Simulation summary

Q: What does r2SCAN meta-GGA give for LiMg4MnTi18N24 [Immm]?
A: The largest atom-resolved magnetic moment is 3.81 μB, the magnetization is 0.00 T, the modulus of the electron spin polarization P(EF) is 0.00 % and the magnetic energy difference ΔE = E_other − EFM (lowest-energy other order) is -27 meV per magnetic atom.

Task: estimate the r2SCAN meta-GGA result for the (11-21) facet of PdP [P63/mmc].
Answer: workfunction 5.0 eV

Q: What does r2SCAN meta-GGA give for Ag6Cd3Sb4Se9S3 [R3]?
A: The maximum directional lattice thermal conductivity at 300 K from the Boltzmann transport equation with r2SCAN is 0.40 W/(m K).

Task: estimate the r2SCAN meta-GGA result for ScIr2In [Fm-3m].
Answer: ρ 13.68 g/cm^3, energy above the convex hull of competing phases -20 meV atom⁻¹, cohesive energy of the solid 5.90 eV atom⁻¹ and Fermi-level density of states 0.11 per eV per atom

Q: What does Meep, on r²SCAN+rVV10 give for Os2TaGa [Fm-3m]?
A: The photomask dense-line image contrast is 92.0 % and the mask ΔBF between two pitches is 7.9 nm.

Q: What does r2SCAN meta-GGA give for In2AlN3 [Cmc21]?
A: The shear modulus is 77 GPa and the modulus of elasticity in tension is 200 GPa.

Task: estimate the r2SCAN meta-GGA result for the (101) facet of PaAu2Sn [I4/mmm].
Answer: surface energy 1.0 J/m2

Task: estimate the Boltzmann equation in r²SCAN+U result for NiTi(BO3)2 [R-3] (temperature: 300) (remark: without scattering by spins).
Answer: average κ_lat (r2SCAN+U, 300 K) 13.9 W/(m K), lowest directional κL at 300 K (r2SCAN+U, phonon BTE) 12.01 W/(m K) and lattice thermal conductivity anisotropy κ_max/κ_min at 300 K (r2SCAN+U, BTE) 1.24

Q: What does r2SCAN meta-GGA give for the (010) facet of CsMgZnBiSe [C2221]?
A: The ionization energy is 2.0 eV.

Q: What does Boltzmann equation in PET-MAD, on a structure that the potential relaxed and DFT didn't give for Fe2OsAl2Si3 [P-1] (temperature: 300)?
A: The relative coherence contribution to the lattice thermal conductivity at 300 K (BTE, machine-learned potential) is 4.00 %, the 4ph share of the total scattering rate of heat-carrying phonons at 300 K (phonon BTE with an ML potential) is 3.0 %, the mean free path above which phonons carry half of the heat at 300 K (Boltzmann transport, machine-learned potential) is 53.1 nm, the MLIP lattice thermal conductivity in the a direction at 300 K from the phonon BTE is 8.05 W/(m K), the phononic thermal conductivity κph parallel to the crystallographic b axis at 300 K from the BTE with a machine learning potential (MLP) is 8.20 W/(m K) and the c-axis phonon thermal conductivity κph at T = 300 K (Boltzmann transport equation, MLFF) is 7.34 W/(m K).

Task: estimate the r2SCAN meta-GGA result for the (01-12) facet of Hf3C2N [P-3m1].
Answer: workfunction 3.0 eV

Q: What does r2SCAN meta-GGA give for niobium oxide phosphate (NbO(PO4)) [Pna21]?
A: The ρ is 2.99 g/cm^3, the energy above the convex hull of competing phases is 46 meV atom⁻¹ and the cohesive energy of the solid is 6.08 eV atom⁻¹.

Task: estimate the Boltzmann equation in PET-MAD, on a structure that the potential relaxed and DFT didn't result for RbCu2TaTe4 [Ama2] (temperature: 300).
Answer: directionally averaged lattice contribution to the thermal conductivity at 300 K (MLFF + BTE) 0.35 W/(m K), largest principal value of the lattice thermal conductivity tensor at 300 K (machine learning interatomic potential, phonon BTE) 0.59 W/(m K), smallest eigenvalue of κ_lat (ML potential, phonon BTE, T = 300 K) 0.19 W/(m K), κL,max/κL,min at 300 K (MLIP, BTE) 3.12, average isotopically pure lattice thermal conductivity at 300 K (BTE, machine-learning potential) 0.35 W/(m K) and MLIP-BTE average phonon linewidth normalized by frequency at 300 K 5.47 %

Task: estimate the r²SCAN+rVV10 result for Sr4SiBi4 [P-43n].
Answer: magnetic moment 0.0 μ_B/atom

Task: estimate the r2SCAN meta-GGA result for the (10-11) facet of W2PN [P-6m2].
Answer: surface energy 1.6 J/m2

Q: What does r2SCAN meta-GGA give for Ag6Al2GeO6 [P-31m]?
A: The enthalpy of formation is -1.5 eV atom⁻¹.

Task: estimate the r2SCAN meta-GGA result for HfTiO4 [C2/c].
Answer: optical permittivity ε_opt 5.44, lowest optical phonon frequency at Γ 122 cm-1 and highest Γ-point phonon frequency including LO–TO splitting 834 cm-1

Task: estimate the r2SCAN meta-GGA result for the (11-22) surface of Ta2Ni3Si [P63/mmc].
Answer: surface energy 2.7 J/m2

Task: estimate the r2SCAN meta-GGA result for Y2ScN2Cl [P63/mmc].
Answer: shear modulus 72 GPa and modulus of elasticity in tension 178 GPa

Task: estimate the r²SCAN+rVV10 result for K2Cu3Se3 [Cmcm].
Answer: spectral width of the transparent region above the lowest plasmon frequency 1.27 eV, width of the energy window where the principal components of Re ε differ in sign 1.47 eV, CIELAB chroma C*ab 16, color coordinate L* 33, CIELAB a* -2 and b* (yellowness/blueness) -16

Q: What does r2SCAN meta-GGA give for LiSc2O3 [C2/m]?
A: The ρ is 3.84 g/cm^3, the energy above the convex hull of competing phases is 85 meV atom⁻¹, the cohesive energy of the solid is 6.18 eV atom⁻¹ and the Fermi-level density of states is 0.18 per eV per atom.

Q: What does r²SCAN+U give for CaV2O6 [C2/m] (temperature: 300)?
A: The κph ∥ c (300 K, BTE, r2SCAN with Hubbard U) is 3.27 W/(m K).

Q: What does r2SCAN meta-GGA give for Pb7Sb2F20 [Imm2]?
A: The optical permittivity ε_opt is 3.14.

Task: estimate the r2SCAN meta-GGA result for scandium orthotantalate (ScTaO4) [P-421m].
Answer: bulk modulus B0 217 GPa